DFT results

PET-MAD-S 1.6 (machine-learned potential) gives YSc2Al3N6 (space group P2/m) (remark: doubtful: the cell and its end members may not have kept one structure) a ΔH_mix relative to YSc₅N₆ (P2/m) and YAl₅N₆ (P2/m) of 154.3 meV atom⁻¹.
PBE predicts that AlN₆Sc₄Y (space group No. 6) has a ΔH_mix relative to YSc₅N₆ (P2/m) and YAl₅N₆ (P2/m) of 53.52 meV atom⁻¹.